Computed values

## Sr₂GeSiAs₄ (I4̄)
r2SCAN+rVV10 results
theoretical band gap: 0.73 eV

## ilmenite-type MgSnO3 (R-3)
derived from HSE06, and from the study of self-trapping (r2SCAN+rVV10, with the carrier's self-interaction removed), with any spin-orbit correction results
theoretical band gap, with any spin-orbit shift, less the depth of the self-trapped hole's level: 2.78 eV

## NiCd4Zn3Sn8Sb16 (I-4)
r2SCANh results
theoretical band gap: 0.00 eV

## Ag2MgSiS4 (I-4)
hybrid DFT (HSE06) results
theoretical band gap: 2.94 eV